Crystal, Space group, Case, Functional, Remark, Volume [A^3/atom]
PbCr2O6, P-31m, -, SevenNet-l3i5 (machine-learned potential), doubtful: it relaxed to a cell whose proportions differ from the given one's by over 8%, 11.5
monoclinic CsKLi2ZrSe4, P2, -3% uniaxial strain along [100], PET-MAD-S 1.6 (machine-learned potential), -, 30.5